{"formula": "TiFeRhAl", "sg": "F-43m", "case": "Ti-site vacancy (V_Ti), optimal growth conditions for forming the defect", "xc": "r2SCAN with HSE06 band edges", "energy of formation for net charge +1 with the electron chemical potential at the VBM [eV]": 3.02, "energy of formation for net charge -2 with the electron chemical potential at the VBM [eV]": 5.20}
{"formula": "GaAl2N3", "sg": "Cm", "case": "substitutional Mg impurity at the Ga site (Mg_Ga), 2a site, fractional coordinates 0.33, 0, 0.66, growth limit where the defect forms most readily", "xc": "r2SCAN with HSE06 band edges", "remark": "further charges may be stable", "energy of formation for net charge 0 with the electron chemical potential at the VBM [eV]": 2.01, "energy of formation for net charge -1 with the electron chemical potential at the VBM [eV]": 2.95}
{"formula": "Ba3SrZn2W2O12", "sg": "R3m", "case": "W vacancy, site 3a at 0 0 0.87", "xc": "r2SCAN with HSE06 band edges", "(−2/−6) thermodynamic transition level above the valence band edge [eV]": 2.47, "(−2/−6) thermodynamic transition level below the conduction band edge [eV]": 2.02}
{"formula": "Sr2CaMoO6", "sg": "P21/c", "case": "La on Sr's site, in the growth that favours it most", "xc": "r2SCAN with HSE06 band edges", "remark": "further charges may be stable; Its formation energy is below zero at every Fermi level, so either the crystal takes up this defect in bulk, or a competing phase that would limit it isn't listed", "defect formation energy E^f for a mid-gap Fermi level [eV]": -1.48}